{"formula": "Zr2Rh2Au", "sg": "P4/mbm, no. 127", "case": "(100)-oriented surface, 7.3 Å thick film", "xc": "HSE06 hybrid DFT", "remark": "doubtful: the cells may differ in a second way, such as a distortion that only some of them made, so their differences needn't come from the stated change", "density of states within about 0.2 eV of the Fermi energy [states/eV per atom]": 0.530}
{"formula": "K2NaInP2", "sg": "C2/c, no. 15", "case": "C replacing P (CP), substitution level 1/8", "xc": "DFT (PBEsol)", "total spin moment ms of the cell [Bohr magnetons]": 1}
{"formula": "ZrTiIr2Co2Zn2", "sg": "P-4m2, no. 115", "case": "Na replacing Zr (NaZr), substitution level 1/4", "xc": "DFT (PBEsol)", "density of states within about 0.4 eV of the Fermi energy [states/eV per atom]": 0.535}
{"formula": "BaIr", "sg": "R-3m", "case": "neutral Ir vacancy, 28-atom cell", "xc": "r2SCAN meta-GGA", "mean radial shift ⟨Δr⟩ of the defect's first neighbours (negative if inward) [Å]": 0.310, "maximum change in position of a host atom [Å]": 0.311}
{"formula": "Rb2Mo3As3", "sg": "P-6m2, hexagonal", "case": "K at the Rb position (site 1 of 2), site fraction 1/8", "xc": "r2SCAN meta-GGA", "a [Å]": 10.47, "c [Å]": 4.444, "⟨dNN⟩ (dopant site, 6-fold coordination) [Å]": 3.721, "relative change in volume per atom [%]": -0.534}
{"formula": "RuIr2Co2", "sg": "P-3m1, no. 164", "xc": "mBEEF", "density of states within about 0.2 eV of the Fermi energy [states/eV per atom]": 0.849, "spin polarization near the Fermi level [%]": -9.58, "largest on-site spin moment [Bohr magnetons]": 1.943}
{"formula": "magnesium silicide", "sg": "Fm-3m, no. 225", "case": "Ir replacing Mg (IrMg), substitution level 1/32", "xc": "r2SCAN meta-GGA", "remark": "doubtful: the moment doesn't fit the electron count, so bands are partly filled on this k-mesh", "total spin moment ms of the cell [Bohr magnetons]": 1.889, "largest on-site spin moment [Bohr magnetons]": 0.548}
{"formula": "Ba2AuP", "sg": "R-3m, no. 166", "case": "neutral P vacancy (VP), calculated in a cell of 28 atoms", "xc": "DFT-LDA", "remark": "doubtful: the moment doesn't fit the electron count, so bands are partly filled on this k-mesh", "computed largest energy gap near the Fermi level [eV]": 0.334, "computed energy of the lowest unoccupied state relative to the highest occupied state [eV]": 0.000}